{"formula": "intermetallic Y2ZnIn", "sg": "#123", "case": "ε = +2.4% along [001], all other strain components zero", "xc": "hybrid DFT (HSE06)", "electronic density of states near the Fermi level (within about 0.2 eV) [states/eV per atom]": 0.541, "average Fermi velocity [10⁵ m/s]": 4.670, "strain energy [meV atom⁻¹]": 4.514, "axial stress under uniaxial loading (tensile positive) [GPa]": 2.242}
{"formula": "Re2WS5Te", "sg": "#8", "xc": "SCAN+rVV10", "electronic density of states near the Fermi level (within about 0.2 eV) [states/eV per atom]": 0.185}
{"formula": "Ge2SiC", "sg": "#25", "case": "+3% biaxial strain in (001), no Poisson relaxation", "xc": "optPBE-vdW", "electronic density of states near the Fermi level (within about 0.2 eV) [states/eV per atom]": 0.241, "average Fermi velocity [10⁵ m/s]": 8.214}
{"formula": "Pb4Si3C", "sg": "#156", "xc": "DFT (LDA)", "electronic density of states near the Fermi level (within about 0.2 eV) [states/eV per atom]": 0.278, "arithmetic mean of the Voigt and Reuss shear moduli [GPa]": 33.89, "E_Hill [GPa]": 85.92, "elastic tensor component C11 [GPa]": 108.2, "elastic tensor component C12 [GPa]": 42.60, "elastic tensor component C13 [GPa]": 29.20}
{"formula": "intermetallic Mg3Pt2Au", "sg": "#123", "xc": "WC", "electronic density of states near the Fermi level (within about 0.2 eV) [states/eV per atom]": 0.254}
{"formula": "intermetallic Ir2PdGa3", "sg": "#123", "case": "+4.5% shear deformation between [100] and [001]", "xc": "DFT (r2SCAN)", "electronic density of states near the Fermi level (within about 0.2 eV) [states/eV per atom]": 0.219, "strain energy [meV atom⁻¹]": 4.358, "shear stress τ [GPa]": 2.366}
{"formula": "Ba2CuN2 (barium copper nitride)", "sg": "#139", "xc": "hybrid DFT (HSE06)", "electronic density of states near the Fermi level (within about 0.2 eV) [states/eV per atom]": 0.630}
{"formula": "PbPtO4 (lead platinum oxide)", "sg": "#65", "xc": "DFT (r2SCAN)", "electronic density of states near the Fermi level (within about 0.2 eV) [states/eV per atom]": 0.146}
{"formula": "intermetallic CaLa", "sg": "#164", "xc": "r²SCAN+SOC", "electronic density of states near the Fermi level (within about 0.2 eV) [states/eV per atom]": 1.383, "average Fermi velocity [10⁵ m/s]": 2.532}
{"formula": "intermetallic Ta2NbIn", "sg": "#123", "case": "fixed Zr2NbIn cell", "xc": "DFT (LDA)", "electronic density of states near the Fermi level (within about 0.2 eV) [states/eV per atom]": 0.579}
{"formula": "Ru2TiCN2", "sg": "#8", "case": "fixed TiMo2CN2 cell", "xc": "DFT (PBEsol)", "electronic density of states near the Fermi level (within about 0.2 eV) [states/eV per atom]": 0.508, "direction-averaged Drude plasma frequency [eV]": 4.051, "bulk resistivity × MFP, directional mean [10⁻¹⁶ Ω m²]": 11.84}
{"formula": "NbTaSi2C4", "sg": "#156", "case": "-4.5% biaxial strain in (10-10), no Poisson relaxation", "xc": "TM", "remark": "doubtful", "electronic density of states near the Fermi level (within about 0.2 eV) [states/eV per atom]": 0.327}
{"formula": "intermetallic Rh2PtIn", "sg": "#123", "xc": "r²SCAN+SOC", "electronic density of states near the Fermi level (within about 0.2 eV) [states/eV per atom]": 0.741, "average Fermi velocity [10⁵ m/s]": 4.146}
{"formula": "MgHg3O4", "sg": "P-43m", "xc": "SCAN", "electronic density of states near the Fermi level (within about 0.2 eV) [states/eV per atom]": 0.204}
{"formula": "intermetallic YCuZnAl", "sg": "#160", "case": "fixed CaCuZnAl cell", "xc": "DFT (PBEsol)", "electronic density of states near the Fermi level (within about 0.2 eV) [states/eV per atom]": 0.576, "average Fermi velocity [10⁵ m/s]": 4.829, "direction-averaged Drude plasma frequency [eV]": 4.801, "basal-plane Drude plasma energy ħω_p [eV]": 5.243, "unscreened plasma frequency along c [eV]": 3.763, "bulk resistivity × MFP, directional mean [10⁻¹⁶ Ω m²]": 13.83}
{"formula": "intermetallic SrAu4In", "sg": "#216", "xc": "DFT (r2SCAN)", "electronic density of states near the Fermi level (within about 0.2 eV) [states/eV per atom]": 0.549, "direction-averaged Drude plasma frequency [eV]": 4.926, "bulk resistivity × MFP, directional mean [10⁻¹⁶ Ω m²]": 12.81}